* SrPb2SnTe3S (Pm): HLE17 (remark: doubtful) hole conductivity effective mass (directional harmonic mean) 0.217 m₀
* CsAlSe2O8 (P-3m1), under 8 GPa: r2SCAN (remark: doubtful) hole conductivity effective mass (directional harmonic mean) 1.755 m₀
* BaSr2CaTe4 (P2/m): r2SCAN hole conductivity effective mass (directional harmonic mean) 0.384 m₀, G_VRH 21.55 GPa, aggregate Young's modulus Y (VRH) 53.58 GPa, VRH Poisson's ratio 0.243, polycrystalline longitudinal sound velocity 3.676 km s⁻¹
* Cd2HgZnS4 (Cm): r2SCAN hole conductivity effective mass (directional harmonic mean) 0.301 m₀